{"compound": "L12-ordered CuAu3", "method": "PET-OMat-S (machine-learned potential)", "lowest zone-center optical phonon frequency (negative if imaginary) [cm^-1]": 75.32}
{"compound": "Sn3Pd2", "space_group": "P-3m1, #164", "method": "SG4", "density of electronic states g(E) within roughly 0.2 eV on either side of the Fermi level [states/eV per atom]": 0.458}